compound; case; method; remark; result
hydroxylated monoclinic HfO2(-111) surface with 2.3 terminal and 2.3 bridging OH groups per nm²; "HfCl4 adsorbed on a full inhibitor layer of aniline (bound by aniline + OH* → C6H6N* + H2O; 4.6 per nm²), less one molecule per cell,, 1.31 nm² periodic slab model"; transition-state theory on HSE06-D3(BJ)//r2SCAN+rVV10; "not checked against measurements; with estimated vibrations"; "Arrhenius parameter E_a of molecular desorption at 250 °C 0.70 eV; decadic logarithm of the molecular desorption rate constant in s⁻¹ at 150 °C 10.1; decadic logarithm of the molecular desorption rate constant in s⁻¹ at 250 °C 11.7; decadic logarithm of the molecular desorption rate constant in s⁻¹ at 350 °C 12.8"
(OH + H)/Si(100)-(2×1) (1 OH and 1 H per dimer, all OH on the same side of the row); MoCl5 adsorbed, 1.18 nm² periodic slab model; rev-vdW-DF2//r2SCAN+rVV10; "not checked against measurements; a lower, reacted state exists; includes a surface proton's move"; E_ads of the molecule (negative = bound) -1.55 eV
bare TiN(100) slab; "H2 adsorbed on a full inhibitor layer of butylamine (bound by BuNH2 → C4H10N* + ½ H2; 5.6 per nm²), 1.78 nm² periodic slab model"; r2SCAN+rVV10; this method missed its lab check on layers' densities and losses; E_ads of the molecule (negative = bound) -0.10 eV
bare Cu(111); "reaction HfCl4 → HfCl3* + Cl* at a full inhibitor layer of hexafluoroacetylacetone (enol) (bound by Hhfac → C5HO2F6* + ½ H2; 2.7 per nm²), 1.48 nm² cell, gas at 10 Pa"; transition-state theory on r2SCAN+rVV10; "not checked against measurements; from a constrained structure, not a true saddle; the inhibitors move aside, over an unknown barrier; the top may be a constrained point on the way into the layer; with estimated vibrations"; "log10 of the prefactor of the reaction from the adsorbed state in s⁻¹ at 250 °C 13.1; log10 of the first-order rate constant for reaction of the adsorbed species, in s⁻¹, at 250 °C 7.0"